First-principles data

| crystal | space group | method | cell volume per atom [Å³ per atom] |
|---|---|---|---|
| NbSe3TeW | P3m1 | HSE06+D3(BJ) | 21 |